First-principles data

With RPBE on rescaled r2SCAN geometries, we obtain for a freestanding 5.07 nm thick membrane with (111) surface orientation, made of Al [#225] (22 atomic layers, 300 K, current along [1-21]) (remark: not checked against measurements) a ballistic Landauer conductance per unit width at μ − E_F = -0.2 eV of 79.1 G₀/nm, a ballistic Landauer conductance per unit width at μ − E_F = -0.1 eV of 79.1 G₀/nm, a ballistic Landauer conductance per unit width at μ − E_F = +0.1 eV of 79.6 G₀/nm and a ballistic Landauer conductance per unit width at μ − E_F = +0.2 eV of 80.2 G₀/nm.
Calculations on a freestanding 2.9 nm thick membrane with (110) surface orientation, made of Mo [#229] (13 atomic layers, with 7.1 H atoms/nm² adsorbed in an ordered layer on the top face, 300 K, current along [001]) with PBEsol on rescaled r2SCAN geometries (remark: not checked against measurements) yield a ballistic Landauer conductance per width of 43.0 G₀/nm, a ballistic electrical conductance divided by cross-section area of 1.16 ×10¹⁵ S/m², a ratio of ballistic conductance per cross-sectional area to that of the bulk of 0.883, a (σ/τ)/(σ/τ)_bulk at equal constant τ of 0.728 and a ballistic conductance ratio G/G_clean (same crystallographic direction) of 0.866.
Calculations on a free-standing 0.2 nm thick (111) film of Co [Fm-3m] (1 atomic layer, 300 K, current along [10-1]) with r2SCAN on rescaled PBEsol geometries (remark: not checked against measurements) yield a ballistic Landauer conductance per width of 5.88 G₀/nm, a ballistic electrical conductance divided by cross-section area of 2.25 ×10¹⁵ S/m², a ratio of ballistic conductance per cross-sectional area to that of the bulk of 1.73, a (σ/τ)/(σ/τ)_bulk at equal constant τ of 1.75 and a majority-spin fraction of the ballistic conductance of 30 %.
Calculations on a freestanding 1.21 nm thick membrane with (110) surface orientation, made of Rh [#225] (9 atomic layers, with 9.8 O atoms/nm² adsorbed in an ordered layer on the top face, 300 K, current along [001]) with PBEsol on rescaled r2SCAN geometries (remark: not checked against measurements; functionals differ widely on its moments) yield a ballistic Landauer conductance per width of 19.3 G₀/nm, a ballistic electrical conductance divided by cross-section area of 1.24 ×10¹⁵ S/m², a ratio of ballistic conductance per cross-sectional area to that of the bulk of 0.520, a (σ/τ)/(σ/τ)_bulk at equal constant τ of 0.240 and a ballistic conductance ratio G/G_clean (same crystallographic direction) of 0.769.
With r2SCAN, we obtain for a free-standing 0.71 nm thick (100) film of CoSi2 [Fm-3m] (5 atomic layers, both faces Si-terminated, with 7.1 H atoms/nm² adsorbed in an ordered layer on the top face, 300 K, current along [001]) (remark: not checked against measurements) a ballistic Landauer conductance per unit width at μ − E_F = -0.2 eV of 7.38 G₀/nm, a ballistic Landauer conductance per unit width at μ − E_F = -0.1 eV of 6.73 G₀/nm, a ballistic Landauer conductance per unit width at μ − E_F = +0.1 eV of 6.69 G₀/nm and a ballistic Landauer conductance per unit width at μ − E_F = +0.2 eV of 6.86 G₀/nm.
With PBEsol on rescaled r2SCAN geometries, we obtain for a freestanding 0.85 nm thick membrane with (0001) surface orientation, made of Ru [#194] (4 atomic layers, 300 K, current along [11-20]) (remark: not checked against measurements) a ballistic Landauer conductance per width of 20.1 G₀/nm, a ballistic electrical conductance divided by cross-section area of 1.83 ×10¹⁵ S/m², a ratio of ballistic conductance per cross-sectional area to that of the bulk of 1.25 and a (σ/τ)/(σ/τ)_bulk at equal constant τ of 0.987.
With PBEsol on rescaled r2SCAN geometries, we obtain for a freestanding 2.22 nm thick membrane with (111) surface orientation, made of Ir [#225] (10 atomic layers, 300 K, current along [10-1]) (remark: not checked against measurements) a ballistic Landauer conductance per width of 51.8 G₀/nm, a ballistic electrical conductance divided by cross-section area of 1.81 ×10¹⁵ S/m², a ratio of ballistic conductance per cross-sectional area to that of the bulk of 0.887 and a (σ/τ)/(σ/τ)_bulk at equal constant τ of 0.728.
Calculations on a freestanding 0.77 nm thick membrane with (100) surface orientation, made of NiSi [#62] (12 atomic layers, both faces Si-terminated and cut 0.87 Å above the next Ni layer, with 5.4 N atoms/nm² adsorbed in an ordered layer on the top face, 300 K, current along [001]) with RPBE on rescaled r2SCAN geometries (remark: not checked against measurements; partly reconstructed from the ideal cut) yield a ballistic Landauer conductance per unit width at μ − E_F = -0.2 eV of 2.42 G₀/nm, a ballistic Landauer conductance per unit width at μ − E_F = -0.1 eV of 2.03 G₀/nm, a ballistic Landauer conductance per unit width at μ − E_F = +0.1 eV of 3.19 G₀/nm and a ballistic Landauer conductance per unit width at μ − E_F = +0.2 eV of 3.75 G₀/nm.
With PBEsol + non-self-consistent spin-orbit coupling on rescaled r2SCAN geometries, we obtain for a freestanding 1.75 nm thick membrane with (110) surface orientation, made of Au [#225] (12 atomic layers, 300 K, current along [1-10]) (remark: not checked against measurements) a ballistic Landauer conductance per width of 21.4 G₀/nm, a ballistic electrical conductance divided by cross-section area of 0.959 ×10¹⁵ S/m², a ratio of ballistic conductance per cross-sectional area to that of the bulk of 1.05 and a (σ/τ)/(σ/τ)_bulk at equal constant τ of 0.959.
Calculations on a freestanding 1.06 nm thick membrane with (110) surface orientation, made of IrAl [#221] (5 atomic layers, with 7.9 F atoms/nm² adsorbed in an ordered layer on the top face, 300 K, current along [1-10]) with RPBE on rescaled r2SCAN geometries (remark: not checked against measurements) yield a ballistic Landauer conductance per unit width at μ − E_F = -0.2 eV of 5.36 G₀/nm, a ballistic Landauer conductance per unit width at μ − E_F = -0.1 eV of 5.09 G₀/nm, a ballistic Landauer conductance per unit width at μ − E_F = +0.1 eV of 4.59 G₀/nm and a ballistic Landauer conductance per unit width at μ − E_F = +0.2 eV of 3.99 G₀/nm.
Calculations on a freestanding 1.75 nm thick membrane with (0001) surface orientation, made of MoP [#187] (11 atomic layers, both faces Mo-terminated, with 5.5 O atoms/nm² adsorbed in an ordered layer on the top face, 300 K, current along [11-20]) with PBEsol on rescaled r2SCAN geometries (remark: not checked against measurements) yield a ballistic Landauer conductance per unit width at μ − E_F = -0.2 eV of 12.0 G₀/nm, a ballistic Landauer conductance per unit width at μ − E_F = -0.1 eV of 11.6 G₀/nm, a ballistic Landauer conductance per unit width at μ − E_F = +0.1 eV of 11.6 G₀/nm and a ballistic Landauer conductance per unit width at μ − E_F = +0.2 eV of 11.4 G₀/nm.
With PBEsol on rescaled r2SCAN geometries, we obtain for a free-standing 1.26 nm thick (10-10) film of WC [P-6m2] (10 atomic layers, unlike faces with the top one C-terminated, 300 K, current along [1-210]) (remark: not checked against measurements; functionals differ widely on its moments) a ballistic Landauer conductance per width of 12.4 G₀/nm, a ballistic electrical conductance divided by cross-section area of 0.767 ×10¹⁵ S/m², a ratio of ballistic conductance per cross-sectional area to that of the bulk of 2.53 and a (σ/τ)/(σ/τ)_bulk at equal constant τ of 2.52.